First-principles data

Mg1 Ru4 Zr1 (F-43m) was studied in HSE06, where its formation enthalpy equals -0.2 eV atom⁻¹.
Within PBEsol, KHf2N3 (P-3m1) is found to have a low-frequency dielectric constant of 31.
NiSn2 (Fm-3m) was studied in r2SCAN-L, where its density of states within about 0.2 eV of the Fermi energy equals 0.394 states/eV per atom.
Cd3 Pb1 S1 Se2 Te1 (Cm) was studied in PBEsol, where its GH equals 10.98 GPa, its Young's modulus (Voigt–Reuss–Hill average) equals 29.25 GPa, its VRH Poisson's ratio equals 0.332, its longitudinal sound velocity vl (polycrystalline) equals 2.680 km s⁻¹ and its transverse sound velocity vt of the polycrystalline aggregate equals 1.344 km s⁻¹.
Within HISS+SOC, Ba1 In4 O8 Sr1 (Pm) is found to have a calculated energy band gap of 4.6 eV.
Co2 Fe1 Ga4 (I4/mmm) was studied in HISS (remark: doubtful: the cell isn't fully relaxed), where its volume equals 14 Å3/atom.
Within r2SCAN, Mn1 V3 (P4/mmm) (remark: without LO-TO splitting) is found to have a maximum zone-center phonon frequency (no LO-TO splitting) of 334 cm^-1.
Within PET-MAD-S 1.6 (machine-learned potential), Cd5 Hg1 Te6 (P3m1) is found to have a min. optical phonon freq. at Γ (imag. as negative) of 17.07 cm^-1, an isotropic average of the lattice thermal conductivity tensor at 300 K of 2.203 W/(m·K), a phonon thermal conductivity κph in the plane normal to c at 300 K of 2.207 W/(m·K), a κL along the c axis at 300 K of 2.195 W/(m·K) and a Tr(κL)/3 at 300 K with zero isotopic mass variance of 2.226 W/(m·K).
Within r2SCAN, delafossite CuAlO₂ (R-3m) is found to have a formation enthalpy of -2.3 eV atom⁻¹.
Within r2SCAN, Cl1 F3 Pd1 Rb2 (Amm2) is found to have a volume of 22 Å3/atom.
ZrTaRu2 (P4/mmm) was studied in HSE06, where its volume equals 16 Å3/atom.
ullmannite-type IrSbSe was studied in PBEsol, where its calculated energy band gap equals 1.1 eV.
ZrGeS3Te (P3m1) was studied in r2SCAN (remark: doubtful: it includes the strain energy of another functional's geometry), where its formation enthalpy equals -0.8 eV atom⁻¹.
Al5C3N (P63mc) (+3% biaxial strain in the (10-10) plane) was studied in r2SCAN, where its unit-cell edge length c equals 22.33 Å, its mass density equals 2.891 g/cc, its mean NN distance equals 1.946 Å, its shortest Al nearest-neighbour distance equals 1.875 Å, its distance from Al to its farthest first-shell neighbor equals 2.219 Å and its εzz (z normal to the (10-10) plane) equals -1.428 %. As measured, unstrained Al5C3N (P63mc) has a density of 3.039 g/cm³ (X-ray density, X-ray diffraction). As measured, unstrained Al5C3N (hexagonal, P63mc) has a = 3.287, c = 21.59 Å.
Al1 As1 In1 P1 (P3m1) ([1-100], [0001] shear strain component = +1.5%) was studied in r2SCAN, where its min. optical phonon freq. at Γ (imag. as negative) equals 44.29 cm^-1, its mean high-frequency relative permittivity equals 8.890 and its long-wavelength refractive index n∞ averaged over polarisation directions equals 2.982.
Cd2 Mg2 Se1 Te3 (R3m) was studied in optB86b-vdW, where its calculated Eg (direct) equals 1.041 eV.
ZrAlB4 (Pmma) (2 + 2 superlattice) was studied in r2SCAN+D3(BJ)-ATM, where its volume equals 9 Å3/atom.
Within PBEsol, MoWV4 (F-43m) is found to have a VRH Poisson's ratio of 0.332, a longitudinal sound velocity vl (polycrystalline) of 6.109 km s⁻¹, a transverse sound velocity vt of the polycrystalline aggregate of 3.062 km s⁻¹ and a Debye temperature (elastic) of 425.8 K.
Within HSE12s, Au2 Hg2 Mg1 Y1 (P-3m1) is found to have a min. optical phonon freq. at Γ (imag. as negative) of 33.88 cm^-1.
Ag2GaBTe4 (I-4) was studied in HSE06, where its calculated energy band gap equals 1.7 eV.
Hg1 S2 Sn1 (P3m1) was studied in PBEsol, where its volume equals 26 Å3/atom.
In2 Ti3 Zn1 (P4/mmm) was studied in r2SCAN, where its density of states within about 0.4 eV of the Fermi energy equals 0.857 states/eV per atom and its Γ-point frequency of the computational cell's topmost phonon branch equals 271.4 cm^-1.
Ba3 La1 (P-6m2) was studied in PBEsol, where its volume equals 49 Å3/atom.
Rh3Ag2Sb (P-3m1) (-2.4% biaxial strain in the (0001) plane) was studied in PBEsol, where its min. optical phonon freq. at Γ (imag. as negative) equals 89.84 cm^-1.